Y-Ni compound YNi (space group Pm-3m, no. 221) by WC -> average DOS within approximately ±0.2 eV of the Fermi level 0.662 states/eV per atom, Fermi-surface average of v<sub>F</sub> 6.182 10⁵ m/s
Ca-Ti-Pt compound CaTi<sub>2</sub>Pt<sub>2</sub> (space group I4/mmm, no. 139), lattice fixed to that of CaZr<sub>2</sub>Pt<sub>2</sub> by DFT-PBEsol -> average DOS within approximately ±0.2 eV of the Fermi level 0.690 states/eV per atom
Fe<sub>2</sub>Sr<sub>2</sub>OS<sub>2</sub>Cl<sub>2</sub> (space group I4/mmm, no. 139), uniaxial [001] strain of +2% by r2SCAN+SOC -> average DOS within approximately ±0.2 eV of the Fermi level 0.314 states/eV per atom, maximum atom-resolved spin moment 3.575 μB, maximum absolute local orbital moment 0.041 μB
Hf2TaS2Se4 (space group P3m1) by r2SCAN+D3(BJ) -> average DOS within approximately ±0.2 eV of the Fermi level 0.286 states/eV per atom